Calculated properties

Within DFT (r2SCAN), Ba4BeO5 (P2_1) is found to have a shear modulus of 15 GPa and a Young's modulus of 40 GPa.